{"compound": "Ga2Mg5(001) surface", "space_group": "#15", "system": "11.3-Å-thick slab", "method": "DFT (r2SCAN)", "mean density of states in a window of roughly ±0.2 eV centred on EF [states/eV per atom]": 0.371}